First-principles data

gaseous NbMeCl4 by PBE0-D3(BJ) -> Nb-C distance (centre to ligand) 2.145 Å, shortest Nb-Cl distance (centre to ligand) 2.264 Å, longest Nb-Cl distance (centre to ligand) 2.312 Å, intrinsic atomic orbital charge on the central Nb 1.32 e, Bader charge on the central Nb 2.35 e
silyl-transfer reaction Nb(CH3)3Cl2 + SiH4 → Nb(SiH3)(CH3)2Cl2 + CH4 in the gas phase by ωB97X-D3(BJ) -> Nb-C distance (reacting bond in the first reactant) 2.13 Å, Nb-C Mayer bond order (reacting bond in the first reactant) 1.13, Hirshfeld charge on the Nb in the first reactant 0.79 e, H-Si distance (reacting bond in the second reactant) 1.48 Å, H-Si Mayer bond order (reacting bond in the second reactant) 0.96
bimolecular gas-phase exchange Nb(CH3)3Cl2 + AlH3 → NbH(CH3)2Cl2 + AlH2(CH3) by ωB97X-D3(BJ) -> Nb-C distance (reacting bond in the first reactant) 2.13 Å, Nb-C Mayer bond order (reacting bond in the first reactant) 1.13, Hirshfeld charge on the Nb in the first reactant 0.79 e, Al-H distance (reacting bond in the second reactant) 1.59 Å, Al-H Mayer bond order (reacting bond in the second reactant) 0.95, Hirshfeld charge on the Al in the second reactant 0.49 e
bimolecular gas-phase exchange NbF5 + Al(CH3)3 → Nb(CH3)F4 + Al(CH3)2F by ωB97X-D3(BJ) -> Nb-C distance (new bond in the first product) 2.12 Å, Nb-C Mayer bond order (new bond in the first product) 1.11, Hirshfeld charge on the Nb in the first product 1.06 e, Al-F distance (new bond in the second product) 1.67 Å, Al-F Mayer bond order (new bond in the second product) 1.06, Hirshfeld charge on the Al in the second product 0.65 e
gaseous Nb(iPr)Cl4 by PBE0-D3(BJ) -> Nb-C distance (centre to ligand) 2.159 Å, shortest Nb-Cl distance (centre to ligand) 2.264 Å, longest Nb-Cl distance (centre to ligand) 2.324 Å, intrinsic atomic orbital charge on the central Nb 1.30 e, Bader charge on the central Nb 2.31 e